Simulation summary

| Formula | Case | Theory | Remark | Result |
|---|---|---|---|---|
| hydroxylated α-cristobalite SiO₂(101) (single silanols, 4.9 OH/nm²) | reaction O-B(OEt)2* + H2O → O-B(OH)(OEt)* + EtOH (co-reactant's ligand exchange; following O-H* + B(OEt)3 → O-B(OEt)2* + EtOH; the grafted B is bonded to one O of the surface), 1.63 nm² cell | transition-state theory on HSE06-D3(BJ)//r2SCAN+rVV10 with a ωB97M-V cluster correction | r2SCAN+rVV10 missed its lab check on barriers; the products lie above the transition state | log10 of the reaction rate per free site (s⁻¹) from the gas phase at 1 Torr and 100 °C -1.4; log10 of the reaction rate per free site (s⁻¹) from the gas phase at 1 Torr and 200 °C -1.0; log10 of the reaction rate per free site (s⁻¹) from the gas phase at 1 Torr and 300 °C -0.7; log10 of the reaction rate per free site (s⁻¹) from the gas phase at 1 Torr and 400 °C -0.5; log10 k for the surface reaction of the adsorbed reactant (k in s⁻¹, 100 °C) 1.3; log10 k for the surface reaction of the adsorbed reactant (k in s⁻¹, 200 °C) 3.5 |
| hydrogen-terminated silicon (110) with one Si-H bond per top-layer atom | etch step H2O2(g) → H2O (near the surface, with no covalent bond to it) + O (on the site's own Si and its neighbour Si), with the surface's Si-Si (the named bond) parted (the first reaction of H2O2 near the Si-Si chain bond of (*Si)(*SiH)2Si(OH)), 1.25 nm² cell | transition-state theory on HSE06-D3(BJ)//r2SCAN+rVV10 | r2SCAN+rVV10 missed its lab check on barriers; a structure isn't fully relaxed; another bond may react more easily | log10 of the reaction rate per free site in s⁻¹ from the gas phase at 1 Torr and 25 °C -11.7; log10 of the reaction rate per free site in s⁻¹ from the gas phase at 1 Torr and 250 °C -5.6; log10 of the reaction rate per free site in s⁻¹ from the gas phase at 1 Torr and 600 °C -2.2; log₁₀ of the surface reaction rate constant k (s⁻¹) from the adsorbed state at 25 °C -6.5; log₁₀ of the surface reaction rate constant k (s⁻¹) from the adsorbed state at 250 °C 1.7; log₁₀ of the surface reaction rate constant k (s⁻¹) from the adsorbed state at 600 °C 6.1 |
| germanium (100)-(2×1) surface passivated with one SH and one H per dimer, SH groups in a line on one side of the dimer row | reaction S-H* + WF6 → S-WF5* + HF (first ligand exchange), 1.28 nm² cell | transition-state theory on RPBE//r2SCAN+rVV10 | r2SCAN+rVV10 missed its lab check on barriers | log10 of the reaction rate per free site in s⁻¹ from the gas at 1 Torr and 100 °C -24.9; log10 of the reaction rate per free site in s⁻¹ from the gas at 1 Torr and 200 °C -19.7; log10 of the reaction rate per free site in s⁻¹ from the gas at 1 Torr and 300 °C -16.2; log10 of the reaction rate per free site in s⁻¹ from the gas at 1 Torr and 400 °C -13.8 |
| (0001) surface of β-Si₃N₄ covered with NH₂ (6.0 nm⁻²) and NH (6.0 nm⁻²) | reaction N-H* + SiHMe3 → N-SiMe3* + H2 (first ligand exchange), 1.50 nm² cell | transition-state theory on RPBE//r2SCAN+rVV10 | r2SCAN+rVV10 missed its lab check on barriers | log10 of the reaction rate per free site (s⁻¹) from the gas phase at 1 Torr and 100 °C -32.6; log10 of the reaction rate per free site (s⁻¹) from the gas phase at 1 Torr and 200 °C -25.7; log10 of the reaction rate per free site (s⁻¹) from the gas phase at 1 Torr and 300 °C -21.1; log10 of the reaction rate per free site (s⁻¹) from the gas phase at 1 Torr and 400 °C -17.9 |